r2SCAN gives ZnCu₂SiSe₂S₂ (space group C2) a modulus of rigidity (G) of 35 GPa and a Young's modulus of 91 GPa.